First-principles data

Compound & Symmetry & Method & DOS within ~0.2 eV of E$_F$ [states/eV per atom] \\
\hline
Ta$_2$GaC MAX phase & P6$_3$/mmc, #194 & revTPSS & 0.367 \\